Calculated properties

Compound	Symmetry	Method	Volume per atom [A^3/atom]
EuHfP2	R-3m	r2SCAN	21.4